## ordered Mg₀.₂₅Zn₀.₇₅Au (R3, no. 146)
DFT (r2SCAN) results
formation enthalpy: -0.33 eV/atom

## AlGaFe₄Ta₂ (P4/mmm, no. 123)
DFT (r2SCAN) results
formation enthalpy: -0.22 eV/atom

## Nb₉TaSc₁₀O₄₀ (P2, no. 3)
DFT (r2SCAN) results
formation enthalpy: -3.37 eV/atom

## Cr₄Na₇O₈ (P-3m1, no. 164)
DFT (r2SCAN) results
formation enthalpy: -1.86 eV/atom